Within HSE06 hybrid DFT, hexagonal PbFe$_{3}$Te$_{2}$ (P6$_{3}$/mmc, No. 194) is found to have a DOS within ~0.4 eV of E$_{F}$ of 0.253 states/eV per atom, a spin polarization near the Fermi level of -30.31 % and a largest atomic spin magnetic moment of 3.255 μ_B.
monoclinic Y$_{6}$As$_{2}$SbBi$_{3}$ (C2/m, No. 12) (under uniaxial strain of -4.5% in the [100] direction, other dimensions fixed) was studied in r2SCAN meta-GGA, where its DOS within ~0.4 eV of E$_{F}$ equals 0.129 states/eV per atom, its E$_{strain}$ equals 31.86 meV/atom and its σ (uniaxial, tension positive) equals -8.512 GPa.
NbP6O12 (R-3) was studied in r2SCAN+D3(BJ), where its DOS within ~0.4 eV of E$_{F}$ equals 0.275 states/eV per atom.
Within DFT (PBEsol), monoclinic NbVSr$_{2}$O$_{6}$ (C2/m, No. 12) (collinear AFM, moments changing sign from one (001) plane to the next) is found to have a DOS within ~0.4 eV of E$_{F}$ of 0.266 states/eV per atom and a largest atomic spin magnetic moment of 1.087 μ_B.